DFT results

Within rev-vdW-DF2, the reaction Ni(PF3)4(g) + SiHCl3(g) + H2(g) → NiSi(s) + 4 PF3(g) + 3 HCl(g) (remark: this method missed its lab check, putting depositions too far uphill) is found to have a reaction free energy ΔG(T = 200 °C, pi = 1 bar for each gas) of -0.11 eV, a reaction free energy ΔG(T = 300 °C, pi = 1 bar for each gas) of -0.72 eV and a reaction free energy ΔG(T = 400 °C, pi = 1 bar for each gas) of -1.33 eV.
Within rev-vdW-DF2, the reaction 1/2 [RhCl(PF3)2]2(g) → Rh(s) + 2 PF3(g) + 1/2 Cl2(g) (remark: this method missed its lab check, putting depositions too far uphill) is found to have a reaction free energy ΔG(T = 300 °C, pi = 1 bar for each gas) of -0.07 eV.